DFT results

In_Hf defect near the interface between amorphous HfO₂ and the amorphous InGaZn₄O₇ beneath it, 6.0 Å into the amorphous HfO2 from interface 2, at a site bonded to 6 O by TASK (remark: one site in one model; shallow levels aren't counted) -> stable charge state at the a-InGaZn₄O₇ VBM 1 e, q(E_F = E_CBM), a-InGaZn₄O₇ -1 e